Relaxed structures from a DFT study of interstitial H in amorphous In-Sn-Zn oxide (In:Sn:Zn = 4:1:1)

They can include metastable forms and reference structures, such as a clean host or a free molecule. Learned potentials proposed many of the starting structures, and made any amorphous part.

A periodic cell (HIn40O90Sn10Zn10, charge +1), relaxed in HSE06:
151
Lattice="12.4698 0 0 0 12.4698 0 0 0 12.4698" pbc="T T T"
O 12.211 9.471 0.204
In 3.94 6.275 0.332
O 3.629 1.044 0.429
In 5.852 1.561 0.389
O 1.803 7.104 0.376
O 7.878 6.842 0.676
In 10.254 5.959 0.803
Zn 1.719 0.005 1.002
O 5.281 4.664 0.981
O 12.296 5.104 0.956
O 9.458 11.308 0.976
Sn 7.297 11.134 1.336
O 5.238 11.347 1.348
O 7.479 0.649 1.43
O 10.377 2.323 1.366
O 6.667 9.145 1.431
In 10.549 9.43 1.375
In 0.001 3.011 1.476
Sn 4.576 9.418 1.544
O 2.224 3.43 1.641
O 7.741 3.512 1.554
O 2.598 9.659 1.688
O 0.056 0.715 2.023
O 4.848 7.351 2.013
O 11.131 7.525 2.053
In 10.496 0.209 2.171
In 0.673 6.81 2.161
O 5.384 1.971 2.401
Zn 4.283 0.311 2.535
Sn 7.104 7.456 2.478
Sn 6.085 3.89 2.696
O 9.751 5.317 2.744
O 2.486 12.195 2.783
In 9.171 3.278 3.089
O 10.697 10.578 3.113
O 2.299 5.997 3.223
O 8.838 8.253 3.235
O 6.873 5.693 3.436
O 7.512 11.063 3.383
Sn 2.516 3.889 3.517
O 0.546 3.135 3.572
O 4.381 9.723 3.577
In 7.166 0.87 3.682
O 9.431 0.992 3.702
O 4.443 4.456 3.747
In 2.392 10.201 3.736
O 0.914 8.6 3.848
In 1.038 0.888 3.876
Sn 10.244 6.876 3.904
In 4.37 6.754 3.975
O 12.121 6.066 4.112
O 7.249 3 4.181
O 6.339 8.032 4.367
O 5.27 12.422 4.417
O 2.776 1.963 4.541
Zn 11.813 4.224 4.628
In 9.046 10.113 4.582
In 11.941 9.923 4.666
O 0.923 11.338 4.742
In 5.927 10.242 4.767
O 10.196 3.278 4.862
In 1.374 6.809 5.134
O 10.637 8.403 5.243
O 3.166 7.818 5.328
O 2.359 4.559 5.477
O 9.347 6.162 5.623
In 7.19 6.28 5.554
O 7.807 0.832 5.718
In 10.107 1.163 5.806
O 12.428 1.205 5.771
Zn 4.365 4.228 5.835
O 10.514 11.1 5.772
Sn 4.135 0.813 5.891
O 5.068 6.021 5.879
O 7.531 10.318 6.068
O 3.142 11.397 6.139
O 5.089 2.534 6.229
In 1.348 2.929 6.374
In 7.201 2.683 6.532
O 12.146 4.106 6.6
Zn 10 4.342 6.664
In 1.157 12.12 6.749
O 0.411 7.012 6.945
O 7.23 4.675 6.993
O 2.468 1.327 7.061
In 4.3 7.677 7.065
O 9.34 2.64 7.237
In 10.469 7.437 7.19
O 5.417 9.46 7.325
In 7.341 12.144 7.337
O 5.203 12.306 7.391
O 7.023 7.2 7.51
O 9.597 0.035 7.778
O 9.207 8.999 7.819
In 10.545 10.649 7.935
O 0.207 10.723 7.859
O 2.956 9.033 8.026
Sn 3.936 10.814 7.997
In 0.275 5.248 8.246
O 10.504 5.601 8.193
Sn 7.262 9.055 8.19
O 1.938 3.798 8.344
O 7.107 1.596 8.473
In 1.11 8.336 8.519
Sn 6.439 5.537 8.644
O 4.601 6.492 8.724
O 11.503 8.375 8.775
Zn 2.197 1.77 8.939
O 7.578 10.886 8.978
O 2.564 11.943 9.021
In 9.102 1.579 9.077
O 5.229 4.001 9.157
O 0.356 0.992 9.301
In 3.345 4.94 9.453
O 1.569 6.43 9.519
Zn 5.869 2.308 9.847
O 4.66 10.723 9.946
In 0.655 11.414 9.927
O 7.835 5.455 10.027
O 6.721 8.36 10.102
O 10.983 10.867 10.102
O 12.204 4.488 10.175
In 9.972 5.131 10.164
O 10.075 2.935 10.28
O 3.369 2.076 10.372
In 12.077 2.463 10.449
O 1.041 9.321 10.372
Zn 6.446 11.533 10.378
Zn 4.975 8.971 10.591
In 11.372 8.735 10.828
H 5.869 6.941 10.86
In 3.6 12.461 10.938
O 5.613 0.643 10.974
O 8.966 0.722 11.045
O 5.481 6.194 11.342
In 9.335 11.203 11.306
O 11.137 6.669 11.378
O 2.811 4.875 11.52
In 0.742 5.802 11.489
O 6.896 2.908 11.573
Zn 7.725 8.442 11.839
O 7.355 10.64 11.847
O 1.848 11.549 11.788
O 9.567 9.07 11.92
O 0.723 2.276 12.135
O 9.259 4.612 12.099
In 2.785 2.863 12.219
In 7.075 4.984 12.162
O 4.024 8.633 12.17
In 8.91 2.476 12.274
In 1.801 9.294 12.307

A periodic cell (HIn40O90Sn10Zn10, charge +1), relaxed in r2SCAN:
151
Lattice="12.4698 0 0 0 12.4698 0 0 0 12.4698" pbc="T T T"
O 12.131 9.449 0.208
In 3.993 6.335 0.289
O 3.607 1.035 0.4
In 5.786 1.438 0.39
O 1.771 7.128 0.376
O 7.969 6.749 0.727
In 10.197 5.855 0.838
O 9.385 11.229 0.902
Zn 1.768 0.017 1.032
O 5.189 4.605 1.03
O 12.282 5.059 0.974
O 7.549 0.677 1.342
In 10.404 9.34 1.328
O 5.26 11.441 1.348
O 10.367 2.288 1.353
O 6.673 9.209 1.433
Sn 7.313 11.156 1.408
In 0.01 2.957 1.467
Sn 4.582 9.466 1.491
O 7.716 3.508 1.589
O 2.228 3.331 1.66
O 2.594 9.698 1.691
O 0.056 0.694 2.02
O 4.891 7.388 2.011
O 11.092 7.479 2.038
In 10.474 0.165 2.129
In 0.657 6.833 2.162
O 5.438 1.885 2.473
Sn 7.092 7.496 2.452
Zn 4.317 0.255 2.688
Sn 6.065 3.866 2.736
O 9.726 5.27 2.805
O 2.507 12.211 2.821
O 10.665 10.578 3.049
In 9.176 3.23 3.112
O 2.316 5.985 3.182
O 8.846 8.299 3.175
O 7.494 11.123 3.45
Sn 2.491 3.892 3.518
O 6.779 5.735 3.45
O 4.434 9.821 3.532
O 0.526 3.124 3.59
In 7.15 0.898 3.739
O 9.398 0.986 3.673
O 4.429 4.413 3.808
O 0.896 8.569 3.797
In 2.423 10.153 3.773
In 1.032 0.877 3.892
In 4.405 6.702 3.944
Sn 10.235 6.88 3.9
O 12.119 6.062 4.118
O 7.244 3.067 4.252
O 6.375 8.066 4.415
O 5.284 12.43 4.535
O 2.752 1.991 4.621
Zn 11.802 4.23 4.636
In 11.934 9.931 4.596
In 9.044 10.139 4.581
O 0.941 11.31 4.756
O 10.21 3.243 4.897
In 5.883 10.21 4.905
In 1.403 6.799 5.122
O 3.195 7.876 5.22
O 10.609 8.438 5.219
O 2.325 4.617 5.486
O 9.348 6.165 5.633
In 7.18 6.286 5.588
O 10.531 11.168 5.724
O 7.811 0.929 5.754
In 10.108 1.184 5.823
O 12.433 1.197 5.792
Zn 4.301 4.239 5.899
O 5.03 6.016 5.93
Sn 4.129 0.841 5.986
O 7.588 10.386 6.141
O 3.147 11.422 6.168
O 5.072 2.583 6.329
In 1.353 2.926 6.376
In 7.196 2.81 6.596
O 12.145 4.098 6.612
Zn 10.02 4.358 6.684
In 1.155 12.116 6.777
O 0.395 7.026 6.916
In 4.31 7.721 7.008
O 2.459 1.336 7.139
O 5.396 9.552 7.128
O 7.248 4.796 7.159
In 10.501 7.431 7.179
O 9.307 2.703 7.278
In 7.312 12.268 7.362
O 6.96 7.322 7.472
O 5.18 12.345 7.523
O 9.627 0.113 7.764
O 9.278 9.032 7.787
O 2.892 9.033 7.871
O 0.208 10.679 7.865
In 10.546 10.713 7.886
Sn 3.914 10.777 8.033
Sn 7.317 9.194 8.065
In 0.293 5.265 8.244
O 10.516 5.587 8.197
O 2.002 3.853 8.336
O 7.047 1.696 8.519
In 1.089 8.367 8.509
Sn 6.466 5.778 8.801
O 11.51 8.25 8.83
O 4.612 6.798 8.888
Zn 2.22 1.854 8.991
O 7.676 10.998 8.98
In 9.059 1.614 9.104
O 2.56 11.922 9.068
O 0.394 1.006 9.278
O 5.274 4.206 9.26
In 3.352 5.076 9.474
O 1.589 6.46 9.526
Zn 5.712 2.344 9.859
O 4.626 10.43 9.92
O 6.89 8.585 9.991
In 0.63 11.421 9.952
O 7.975 5.887 10.125
O 10.969 10.86 10.062
O 12.234 4.48 10.177
In 10.029 5.116 10.191
Zn 6.258 11.438 10.176
O 3.507 2.123 10.335
O 10.074 2.939 10.296
O 1.02 9.334 10.374
In 12.063 2.44 10.461
Zn 5.02 8.313 10.494
In 11.337 8.715 10.833
O 5.586 0.555 10.929
In 3.582 12.396 10.936
O 8.956 0.695 11.04
In 9.25 11.143 11.178
Zn 7.964 7.624 11.322
O 5.598 6.426 11.41
O 11.095 6.634 11.428
O 2.807 4.906 11.536
In 0.731 5.795 11.523
O 6.792 2.887 11.584
H 7.089 9.806 11.629
O 9.405 8.996 11.77
O 7.203 10.757 11.799
O 1.813 11.551 11.821
O 0.776 2.256 12.107
O 9.173 4.541 12.084
O 4.001 8.662 12.14
In 2.839 2.893 12.206
In 6.955 4.956 12.232
In 8.816 2.411 12.322
In 1.782 9.296 12.309

A periodic cell (HIn40O90Sn10Zn10, charge +1), relaxed in HSE06:
151
Lattice="12.4698 0 0 0 12.4698 0 0 0 12.4698" pbc="T T T"
O 12.138 9.453 0.184
In 4.022 6.339 0.278
O 3.618 1.055 0.399
In 5.794 1.434 0.391
O 1.748 7.128 0.379
O 7.968 6.75 0.738
In 10.192 5.864 0.836
O 9.389 11.236 0.93
Zn 1.745 0.014 1.022
O 5.219 4.629 1.037
O 12.269 5.061 0.966
In 10.441 9.351 1.32
O 7.525 0.651 1.359
O 10.359 2.289 1.364
Sn 7.304 11.142 1.421
O 5.259 11.409 1.353
In 12.467 2.967 1.477
O 6.67 9.199 1.454
Sn 4.582 9.449 1.501
O 7.724 3.507 1.594
O 2.221 3.338 1.665
O 2.602 9.714 1.66
O 0.033 0.692 2.034
O 4.884 7.383 2.022
O 11.084 7.484 2.042
In 10.462 0.17 2.155
In 0.643 6.803 2.157
O 5.441 1.895 2.459
Sn 7.091 7.486 2.463
Zn 4.312 0.261 2.674
Sn 6.069 3.867 2.731
O 9.745 5.271 2.799
O 2.494 12.22 2.805
In 9.167 3.242 3.118
O 10.66 10.559 3.052
O 2.288 5.974 3.193
O 8.829 8.268 3.227
Sn 2.487 3.89 3.517
O 6.79 5.729 3.453
O 4.404 9.813 3.538
O 7.493 11.114 3.452
O 0.526 3.126 3.579
In 7.14 0.898 3.743
O 9.391 0.99 3.688
In 2.396 10.172 3.718
O 4.424 4.417 3.785
O 0.902 8.581 3.798
In 1.029 0.882 3.884
In 4.399 6.694 3.949
Sn 10.23 6.871 3.908
O 12.111 6.065 4.121
O 7.237 3.056 4.238
O 6.351 8.055 4.403
O 5.272 12.431 4.53
O 2.746 1.979 4.612
Zn 11.812 4.225 4.645
In 11.927 9.922 4.595
In 9.038 10.123 4.583
O 0.933 11.307 4.735
O 10.205 3.252 4.891
In 5.872 10.192 4.891
In 1.389 6.81 5.115
O 3.192 7.823 5.237
O 10.641 8.406 5.225
O 2.325 4.588 5.473
O 9.334 6.169 5.635
In 7.172 6.289 5.593
O 10.522 11.118 5.726
O 7.795 0.939 5.757
In 10.09 1.218 5.823
O 12.429 1.195 5.772
Zn 4.304 4.233 5.876
O 5.039 6.013 5.924
Sn 4.121 0.831 5.985
O 7.57 10.37 6.121
O 3.131 11.437 6.187
O 5.066 2.568 6.317
In 1.358 2.923 6.373
In 7.179 2.806 6.61
O 12.153 4.083 6.622
Zn 10.015 4.37 6.691
In 1.147 12.119 6.742
O 0.427 7.007 6.931
In 4.306 7.714 7.008
O 2.445 1.336 7.13
O 5.388 9.539 7.121
O 7.222 4.791 7.157
In 10.508 7.445 7.186
O 9.289 2.712 7.271
In 7.294 12.263 7.342
O 6.966 7.32 7.479
O 5.173 12.332 7.502
O 9.635 0.126 7.745
O 9.276 9.041 7.783
O 2.887 9.033 7.865
O 0.193 10.746 7.875
In 10.541 10.725 7.887
Sn 3.91 10.773 8.032
Sn 7.314 9.193 8.057
In 0.306 5.255 8.243
O 10.534 5.605 8.198
O 2.018 3.865 8.334
O 7.058 1.686 8.522
In 1.112 8.337 8.531
Sn 6.466 5.775 8.799
O 11.53 8.286 8.813
O 4.615 6.773 8.87
O 7.638 11.001 8.939
Zn 2.222 1.853 8.986
In 9.065 1.611 9.093
O 2.588 11.927 9.088
O 0.406 1.02 9.329
O 5.286 4.211 9.28
In 3.362 5.064 9.486
O 1.591 6.448 9.538
Zn 5.734 2.346 9.873
O 4.636 10.398 9.897
In 0.643 11.427 9.938
O 6.912 8.598 9.988
O 7.982 5.886 10.105
O 10.965 10.868 10.068
O 12.24 4.487 10.178
In 10.034 5.124 10.184
Zn 6.253 11.417 10.188
O 10.079 2.953 10.263
O 3.488 2.133 10.354
O 1.027 9.341 10.369
In 12.058 2.456 10.473
Zn 5.039 8.336 10.494
In 11.336 8.725 10.818
O 5.577 0.545 10.937
In 3.573 12.427 10.943
O 9 0.719 11.047
In 9.293 11.176 11.23
Zn 7.973 7.622 11.318
O 5.619 6.42 11.405
O 11.091 6.64 11.418
O 2.82 4.913 11.546
In 0.731 5.799 11.522
O 6.803 2.881 11.607
H 7.153 9.819 11.621
O 9.426 9.011 11.785
O 7.242 10.765 11.805
O 1.818 11.557 11.81
O 0.754 2.285 12.124
O 9.175 4.552 12.076
In 2.818 2.898 12.215
In 6.96 4.958 12.237
O 4.011 8.636 12.156
In 8.828 2.432 12.323
In 1.783 9.286 12.298

A periodic cell (HIn40O90Sn10Zn10, charge +1), relaxed in r2SCAN:
151
Lattice="12.4698 0 0 0 12.4698 0 0 0 12.4698" pbc="T T T"
O 12.272 9.387 0.223
O 3.622 1.057 0.444
In 5.824 1.576 0.405
O 1.867 7.091 0.356
In 3.823 5.98 0.519
O 7.878 6.847 0.655
In 10.191 5.978 0.801
O 5.196 4.425 1.027
O 12.268 5.144 0.958
O 9.49 11.324 0.951
Zn 1.709 12.452 1.008
Sn 7.327 11.166 1.326
O 5.264 11.4 1.317
O 7.539 0.693 1.365
O 10.386 2.346 1.367
O 6.683 9.166 1.421
Sn 4.607 9.433 1.414
In 10.567 9.455 1.358
In 12.462 3.05 1.46
O 2.231 3.546 1.598
O 7.726 3.486 1.583
O 2.627 9.613 1.639
O 4.849 7.341 1.94
O 0.076 0.716 2.009
In 0.676 6.906 2.139
O 11.096 7.541 2.053
In 10.501 0.235 2.157
O 5.435 1.872 2.497
Sn 7.089 7.465 2.454
Zn 4.31 0.241 2.582
Sn 6.084 3.84 2.756
O 9.713 5.327 2.756
O 2.501 12.171 2.773
In 9.186 3.274 3.098
O 10.699 10.6 3.11
O 2.341 6.027 3.16
O 8.804 8.265 3.257
O 6.823 5.699 3.428
O 7.508 11.096 3.381
Sn 2.51 3.908 3.508
O 4.424 9.736 3.49
O 0.544 3.142 3.558
In 7.167 0.866 3.692
O 9.419 1.001 3.699
In 2.423 10.151 3.707
O 4.441 4.453 3.794
O 0.902 8.581 3.782
In 1.045 0.875 3.868
Sn 10.242 6.893 3.9
In 4.382 6.79 3.955
O 12.131 6.07 4.091
O 7.267 3.026 4.243
O 6.299 8.022 4.379
O 5.269 12.394 4.478
O 2.761 1.988 4.555
Zn 11.809 4.241 4.616
In 9.044 10.139 4.585
In 11.95 9.935 4.656
O 0.957 11.317 4.734
In 5.9 10.234 4.794
O 10.212 3.275 4.875
In 1.39 6.792 5.121
O 10.632 8.436 5.237
O 3.159 7.888 5.288
O 2.321 4.616 5.466
In 7.181 6.288 5.536
O 9.35 6.169 5.624
O 7.8 0.836 5.731
In 10.106 1.139 5.821
O 12.432 1.203 5.765
O 10.524 11.163 5.763
Sn 4.134 0.821 5.93
Zn 4.322 4.24 5.877
O 5.019 6.026 5.935
O 7.533 10.339 6.083
O 3.147 11.398 6.14
O 5.075 2.558 6.248
In 1.337 2.935 6.358
In 7.203 2.718 6.528
O 12.133 4.117 6.593
Zn 9.996 4.347 6.662
In 1.155 12.123 6.751
O 0.382 7.027 6.918
O 7.26 4.716 6.998
In 4.306 7.711 7.05
O 2.462 1.337 7.082
O 9.336 2.651 7.243
In 10.454 7.436 7.179
O 5.402 9.518 7.279
In 7.31 12.184 7.367
O 6.967 7.25 7.464
O 5.168 12.34 7.496
O 9.587 0.053 7.802
O 9.208 9.023 7.779
O 0.216 10.69 7.843
In 10.542 10.663 7.927
O 2.935 9.031 7.992
Sn 3.91 10.801 8
In 0.267 5.26 8.242
O 10.481 5.597 8.192
Sn 7.266 9.104 8.177
O 1.962 3.832 8.32
O 7.061 1.66 8.476
In 1.074 8.37 8.475
Sn 6.449 5.6 8.636
O 11.474 8.369 8.776
Zn 2.204 1.845 8.941
O 4.622 6.677 8.87
O 7.575 10.933 9.002
O 2.57 11.938 9.034
In 9.059 1.61 9.094
O 5.195 4.077 9.093
O 0.382 1.019 9.266
In 3.332 5.008 9.488
O 1.571 6.461 9.509
Zn 5.786 2.333 9.839
In 0.649 11.44 9.925
O 7.804 5.486 10.047
O 6.84 8.405 10.048
O 4.633 10.669 10.024
O 11 10.884 10.095
O 12.196 4.485 10.161
In 9.948 5.138 10.174
O 3.446 2.104 10.33
O 10.048 2.961 10.292
O 1.031 9.344 10.333
In 12.041 2.454 10.446
Zn 6.419 11.455 10.436
Zn 5.084 7.811 10.588
H 4.372 9.972 10.716
In 11.38 8.733 10.83
In 3.597 0.026 10.943
O 5.623 0.617 10.971
O 8.953 0.743 11.05
In 9.327 11.216 11.27
O 11.11 6.665 11.37
O 6.83 2.936 11.549
O 2.687 4.801 11.498
In 0.706 5.805 11.494
O 5.269 6.173 11.511
Zn 7.728 8.45 11.792
O 1.841 11.573 11.782
O 4.1 8.987 11.894
O 9.582 9.076 11.914
O 7.383 10.619 11.854
O 0.707 2.237 12.132
O 9.192 4.615 12.106
In 6.965 5.033 12.11
In 2.762 2.829 12.2
In 1.87 9.284 12.228
In 8.843 2.481 12.31

A periodic cell (HIn40O90Sn10Zn10, charge +1), relaxed in HSE06:
151
Lattice="12.4698 0 0 0 12.4698 0 0 0 12.4698" pbc="T T T"
O 12.281 9.392 0.203
O 3.647 1.071 0.441
In 5.843 1.578 0.401
O 1.863 7.079 0.366
In 3.838 5.985 0.506
O 7.872 6.848 0.669
In 10.2 5.982 0.802
O 5.236 4.472 1.034
O 12.267 5.147 0.956
O 9.502 11.333 0.97
Zn 1.665 12.432 1
Sn 7.319 11.156 1.331
O 5.265 11.371 1.323
O 7.516 0.669 1.389
O 10.384 2.354 1.374
O 6.679 9.158 1.429
Sn 4.602 9.42 1.411
In 10.604 9.464 1.353
In 12.454 3.062 1.473
O 2.236 3.544 1.608
O 7.743 3.474 1.594
O 2.628 9.628 1.609
O 4.83 7.342 1.945
O 0.051 0.703 2.027
In 0.669 6.88 2.145
O 11.095 7.543 2.055
In 10.485 0.246 2.171
Zn 4.295 0.265 2.543
O 5.438 1.896 2.475
Sn 7.087 7.459 2.462
Sn 6.095 3.849 2.749
O 9.734 5.328 2.752
O 2.484 12.177 2.754
In 9.183 3.286 3.105
O 10.686 10.575 3.114
O 2.318 6.015 3.182
O 8.79 8.237 3.3
O 6.836 5.699 3.433
O 7.516 11.089 3.372
O 0.549 3.142 3.547
Sn 2.513 3.901 3.511
O 4.394 9.73 3.484
In 7.158 0.877 3.686
O 9.415 1.004 3.71
In 2.398 10.163 3.657
O 4.441 4.457 3.776
O 0.906 8.586 3.778
In 1.044 0.877 3.863
Sn 10.239 6.885 3.907
In 4.376 6.786 3.959
O 12.124 6.073 4.1
O 7.262 3.02 4.234
O 6.278 8.018 4.358
O 2.76 1.973 4.541
O 5.258 12.403 4.458
Zn 11.824 4.234 4.626
In 11.942 9.927 4.649
In 9.037 10.118 4.593
In 5.91 10.252 4.714
O 0.952 11.306 4.718
O 10.214 3.281 4.868
In 1.38 6.801 5.119
O 10.66 8.407 5.244
O 3.159 7.846 5.302
O 2.326 4.582 5.459
In 7.175 6.293 5.542
O 9.338 6.173 5.627
O 7.785 0.838 5.727
O 12.431 1.197 5.747
In 10.091 1.163 5.815
O 10.511 11.118 5.762
Sn 4.13 0.811 5.925
Zn 4.334 4.237 5.856
O 5.029 6.033 5.932
O 7.491 10.33 6.048
O 5.071 2.541 6.238
O 3.14 11.412 6.157
In 1.344 2.931 6.362
In 7.191 2.707 6.532
O 12.143 4.102 6.605
Zn 10 4.351 6.666
In 1.155 12.12 6.721
O 0.417 7.006 6.935
O 7.227 4.704 6.989
O 2.452 1.335 7.071
In 4.299 7.713 7.054
O 9.322 2.655 7.232
In 10.448 7.447 7.186
In 7.3 12.168 7.344
O 5.399 9.489 7.367
O 6.991 7.238 7.481
O 5.167 12.322 7.471
O 9.59 0.062 7.782
O 9.199 9.036 7.773
In 10.538 10.675 7.926
O 0.198 10.752 7.853
O 2.916 9.042 7.972
Sn 3.908 10.8 8.006
In 0.277 5.25 8.245
O 10.493 5.613 8.195
Sn 7.263 9.091 8.2
O 1.972 3.838 8.322
O 7.076 1.646 8.472
In 1.086 8.341 8.495
Sn 6.446 5.588 8.628
O 11.485 8.388 8.762
Zn 2.2 1.831 8.938
O 4.622 6.656 8.854
O 7.555 10.935 8.976
O 2.586 11.942 9.043
In 9.066 1.605 9.082
O 5.201 4.076 9.114
O 0.381 1.031 9.315
In 3.338 4.992 9.499
O 1.572 6.45 9.524
Zn 5.819 2.333 9.846
In 0.655 11.445 9.911
O 7.8 5.479 10.033
O 4.623 10.679 10.045
O 6.855 8.414 10.068
O 10.993 10.887 10.099
O 12.201 4.491 10.164
In 9.949 5.147 10.168
O 10.051 2.976 10.262
O 1.031 9.347 10.327
O 3.411 2.099 10.352
Zn 6.421 11.447 10.438
In 12.034 2.47 10.461
Zn 5.094 7.81 10.578
H 4.369 9.983 10.726
In 11.379 8.742 10.819
In 3.599 0.038 10.952
O 5.625 0.621 10.975
O 9 0.771 11.059
In 9.359 11.247 11.307
O 11.114 6.672 11.365
O 2.695 4.796 11.506
In 0.711 5.804 11.495
O 5.27 6.173 11.501
O 6.846 2.942 11.569
Zn 7.755 8.462 11.807
O 1.841 11.581 11.77
O 4.098 8.974 11.9
O 9.605 9.094 11.931
O 7.416 10.645 11.863
O 9.198 4.635 12.098
In 6.966 5.048 12.1
O 0.684 2.262 12.152
In 2.741 2.821 12.212
In 1.872 9.273 12.214
In 8.861 2.513 12.306

A periodic cell (HIn40O90Sn10Zn10, charge -1), relaxed in r2SCAN:
151
Lattice="12.4698 0 0 0 12.4698 0 0 0 12.4698" pbc="T T T"
O 9.568 8.284 0.077
O 12.159 9.543 0.166
In 5.875 1.381 0.336
O 3.641 1.014 0.387
In 3.867 6.286 0.364
O 1.763 7.09 0.366
O 7.492 6.758 0.618
In 10.068 6.25 0.7
O 12.211 5.058 0.872
O 9.529 11.24 0.857
Zn 1.767 0.008 1.012
O 5.16 4.588 0.971
O 10.373 2.341 1.322
O 5.275 11.398 1.304
O 7.575 0.602 1.413
In 12.464 2.979 1.396
Sn 7.356 11.076 1.353
O 7.738 3.455 1.544
Sn 4.54 9.445 1.525
In 10.596 9.429 1.493
O 2.204 3.35 1.64
O 6.605 9.18 1.565
O 2.547 9.698 1.725
O 0.056 0.717 1.976
O 4.792 7.356 2.034
In 10.457 0.227 2.088
In 0.638 6.57 2.098
O 11.281 7.549 2.169
O 5.435 1.883 2.377
Sn 7.055 7.445 2.466
Zn 4.336 0.25 2.593
Sn 6.062 3.83 2.649
O 9.676 5.418 2.655
O 2.51 12.25 2.8
In 9.199 3.338 3.06
O 2.294 5.939 3.175
O 8.826 8.234 3.202
O 10.686 10.66 3.171
O 6.764 5.673 3.432
O 7.554 11.085 3.41
O 0.492 3.142 3.547
Sn 2.488 3.851 3.524
O 4.403 9.834 3.558
In 7.219 0.864 3.678
O 9.47 1.043 3.683
O 4.431 4.37 3.769
In 2.408 10.255 3.81
In 0.998 0.936 3.862
In 4.407 6.606 3.944
Sn 10.274 6.899 3.889
O 0.925 8.733 4.066
O 7.251 3.016 4.175
O 12.133 6.023 4.153
O 6.337 8.016 4.402
O 5.31 12.435 4.453
O 2.736 1.99 4.591
In 9.059 10.131 4.637
Zn 11.819 4.195 4.699
In 11.944 10.043 4.773
In 5.915 10.208 4.846
O 0.923 11.47 4.764
O 10.148 3.349 4.885
In 1.357 6.879 5.12
O 3.214 7.778 5.186
O 10.603 8.485 5.22
O 2.34 4.596 5.484
In 7.22 6.282 5.515
O 9.385 6.187 5.607
O 7.841 0.86 5.739
In 10.115 1.148 5.84
O 12.43 1.282 5.822
O 10.51 11.241 5.83
Sn 4.158 0.804 5.923
Zn 4.305 4.209 5.916
O 5.08 5.961 5.937
O 7.555 10.395 6.101
O 3.151 11.41 6.125
O 5.101 2.542 6.234
In 1.377 2.95 6.432
In 7.216 2.743 6.495
O 12.144 4.098 6.654
Zn 9.952 4.393 6.692
In 1.186 12.205 6.8
O 0.358 7.057 6.946
In 4.283 7.706 6.946
O 7.35 4.728 6.992
O 2.541 1.364 7.126
O 5.416 9.483 7.129
In 10.479 7.489 7.181
O 9.367 2.659 7.268
O 7.079 7.257 7.426
In 7.319 12.222 7.402
O 5.188 12.308 7.456
O 9.224 9.088 7.681
O 2.858 9.042 7.784
O 0.26 10.734 7.836
O 9.542 0.061 7.887
Sn 3.956 10.738 8.01
In 10.585 10.699 8.019
Sn 7.294 9.114 8.132
In 0.33 5.286 8.236
O 10.49 5.651 8.188
O 2.069 3.897 8.355
O 7.027 1.717 8.464
In 1.065 8.422 8.518
Sn 6.453 5.667 8.595
O 4.65 6.778 8.747
O 11.451 8.53 8.769
Zn 2.36 1.942 8.984
O 5.205 4.134 9.015
O 7.516 10.924 8.999
In 9.009 1.66 9.125
O 2.653 11.918 9.062
O 0.544 1.082 9.197
O 1.611 6.504 9.51
In 3.438 5.166 9.566
Zn 5.703 2.318 9.808
O 4.608 10.266 9.898
O 7.799 5.44 10.004
O 6.893 8.357 10.006
In 0.727 11.468 9.95
O 12.217 4.462 10.096
O 11.124 11.184 10.122
In 9.974 5.149 10.16
O 3.658 2.069 10.343
O 10.079 2.961 10.329
In 12.088 2.436 10.38
O 1.017 9.348 10.376
Zn 4.99 8.179 10.488
H 9.42 9.507 10.454
Zn 6.275 11.038 10.487
In 11.216 8.802 10.873
In 3.671 12.345 10.937
O 5.694 0.357 10.962
O 8.842 0.807 11.084
In 9.28 11.295 11.14
O 5.126 6.22 11.192
O 11.212 6.676 11.229
In 0.705 5.79 11.445
O 6.745 2.9 11.528
O 2.68 4.817 11.531
Zn 7.782 8.356 11.765
O 1.89 11.542 11.811
O 7.449 10.448 11.9
In 6.808 5.048 11.977
O 0.781 2.23 12.054
O 9.17 4.728 12.083
In 2.862 2.844 12.203
O 3.999 8.661 12.17
In 8.839 2.599 12.284
In 1.791 9.278 12.307
